Simulation summary

crystal  symmetry  system  method  remark  result
amorphous In-Ga-Zn oxide (In:Ga:Zn = 3:1:1)  -  O atom (bonded to 1 In, 1 Ga and 1 Zn; 2.71 Å from the defect) at interstitial H (charge -1; as H on metal; nearest metals In at 1.7 Å, Ga at 2.4 Å, Ga at 2.9 Å, In at 2.9 Å and In at 3.2 Å)  HSE06 on r²SCAN geometries  such values missed their lab check; a learned potential made the glass; usually not the lowest form at this charge  ¹⁷O NMR quadrupolar coupling parameter C_Q 6.45 MHz
gas-phase dissociation B(NMe2)2⁺ → B(NMe2) + NMe2⁺ (rearranged)  -  -  ωB97M-V//ωB97X-D3(BJ)  not checked against measurements  D(0 K) 4.10 eV
shorted Pt(111)/w-Al0.67Sc0.33N(0001)/Pd(111) stack, listed bottom/film/top  -  8 cation planes thick, ordered alloy with zigzag chains of the rarer cation, fcc Pt and fcc Pd strained to fit the film, abrupt single-domain model, polarized away from the top interface  PBEsol on r²SCAN+rVV10 geometries  not checked against measurements  out-of-plane electric field E_film (negative if opposed to the polarization P) 0.6 MV/cm
amorphous HfO2 bearing 6.7 fluorine atoms per square nanometer  -  surface Hf atom (bonded to 5 O and F, and to C of the adsorbate; 3.3 Å below the adsorbate-free surface's top heavy atom) beside intact adsorbed AlMe3, adsorbed at a surface density of 0.84 × 10¹⁴ per cm²  PBEsol ΔSCF on r²SCAN+rVV10 geometries  its lab check passed, but had no case like this; one small patch, and a learned potential made the glass; the surface is metastable, as it has a lower form; its calibration, in a metal, may not carry over; less sure for a transition metal in a compound  Hf 4f7/2 core ionization energy (relative to the vacuum level of the surface with no adsorbate, calibrated using one experimental peak) 22.25 eV
the reaction Ir(MeCp)(chd)* → Ir(cyclo[CH2CHCHCHCHCH])(MeCp)* + H* on Ir(211) precovered with 7.7 O per nm²  -  1.82 nm² cell, chd: 1,3-cyclohexadiene  rev-vdW-DF2  this method missed its lab check on clean surfaces' barriers; the barrier may be far too high, as the path may not begin at the reactant's lowest pose; it binds differently on the clean surface; the clean surface's value is doubtful  change in transition-state energy from the clean surface, with both energies relative to the gas 2.76 eV
amorphous indium zinc oxide with an atomic In:Zn ratio of 2:1  -  Zn atom (bonded to 4 O; 3.46 Å from the defect) at interstitial H (charge -1; as H on metal; nearest metals Zn at 1.7 Å, In at 1.9 Å, Zn at 2.8 Å, Zn at 3.0 Å and Zn at 3.4 Å)  LAK on r²SCAN geometries  such values missed their lab check; a learned potential made the glass; usually not the lowest form at this charge; includes a lasting rearrangement of the glass  ⁶⁷Zn quadrupole coupling constant (C_Q) -26.1 MHz
the reaction HCl* → Cl* + H* on Al/Rh-terminated RhAl(110) precovered with 6.9 Cl per nm²  -  1.01 nm² cell  r²SCAN+rVV10//rev-vdW-DF2  the same calculation in rev-vdW-DF2 missed its lab check on clean surfaces' barriers  E_a of the reverse step, with the products adsorbed apart as the reference 1.16 eV
Ge(100)-(2×1) surface with one OH and one H per dimer (all OH on the same side of the dimer row)  -  etch step (*Ge)2(*GeH)Ge(OH) + HBr(g) → (*Ge)2(*GeH)GeBr + H2O(g) (HBr replacing OH), Ge with initial-state bonds to O at 1.80 Å and to Ge at 2.44, 2.45 and 2.52 Å, 1.80 Å bond cleaving, in a 1.28 nm² cell  rev-vdW-DF2//r²SCAN+rVV10  r2SCAN+rVV10 missed its lab check on barriers; a higher saddle may lie on the way; the saddle covers only a later part of the step; the saddle covers only part of the step  transition-state energy relative to the adsorbed products 0.54 eV
the aqueous equilibrium [V(NH3)(H2O)5]³⁺ ⇌ [V(NH3)(OH)(H2O)4]²⁺ + H⁺  -  -  r²SCAN-D4/SMD//B3LYP-D4 with 12 explicit outer waters  the same calculation in ωB97M-V/SMD missed its lab check; the method's mean absolute error on like measurements is 2.6 log units  negative base-10 logarithm of the acid dissociation constant at 25 °C -2.0
K on Ta's site in amorphous TaB2  -  mean over sites  PBEsol on r²SCAN geometries  not checked against measurements; a learned potential made the glass; only 2 sites gave a value; sites were chosen for an easy hop of the host's atom  migration barrier into a neighboring Ta vacancy 0.90 eV
W on Ga's site with added H near the interface of amorphous HfO2 on amorphous InGaZnO4  -  6.1 Å into the amorphous InGaZnO4 from interface 1  HSE06  one site in one model; includes a wider rearrangement of the stack; an unsure charge correction; not checked against measurements  H binding energy relative to interstitial H 5.8 Å into a-InGaZnO4, positive if bound, E_F at the VBM of a-InGaZnO4 -0.16 eV; binding energy relative to interstitial H 5.8 Å into amorphous InGaZnO4, bound positive, midgap Fermi level of amorphous InGaZnO4 -0.16 eV; E_b(H) referenced to H interstitial 5.8 Å inside a-InGaZnO4, bound > 0, E_F = E_C of a-InGaZnO4 -0.16 eV
bixbyite In2O3  Ia-3  Ga on In's site next to Zn on In's site, charge 0, spin 1/2, on the In site with 6 O at a mean 2.18 Å and the In site with 6 O at a mean 2.19 Å, about C1 symmetry, nucleus: Ga with 6 O at 1.97 to 2.12 Å, part of the defect, 2.12 Å from the atom with the most spin  PBEsol on HSE06 geometries  a lower, rearranged state exists  C_Q(⁶⁹Ga) 14.0 MHz; Voronoi atomic spin population ρ -0.006 electrons